DFT results

uncovered (111) face of CoSi₂ with a terminal silicon–cobalt–silicon trilayer, surface Si atom (bonded to 3 Co and 3 Si, and to Cl of the adsorbate; level with the adsorbate-free surface's top heavy atom) beside reacted SiH3Cl (split into SiH3 (on Co and Si) and Cl (on Co and Si)), coverage 0.91 per nm²; r²SCAN+rVV10 (remark: other products may be lower); minimum Si–Co bond length 2.20 Å; maximum Si–Co bond length 2.31 Å; d_min(Si–Si) 2.58 Å; longest Si–Si bond length 2.60 Å; Si–Cl bond length to the adsorbate 2.19 Å